| Compound | Space group | Case | Functional | Result |
|---|---|---|---|---|
| NaNiF4 | Cmc21 | transition: Néel | r2SCAN+U fit to orders, Monte Carlo | Néel temperature by the fit to orders 94 K |
| Br4 Cl1 P1 | P-43m | - | r2SCAN+D4 | energy of formation -0.43 eV/atom |
| C16 Zr<sub>2</sub>Rh | - | - | the RPA on formation and cohesion (on PBEsol's orbitals) | cohesive energy by the RPA 6.35 eV per atom |
| Ga2 Te5 | I4/m | - | r2SCAN+rVV10 | net moment 0.00 μB/atom |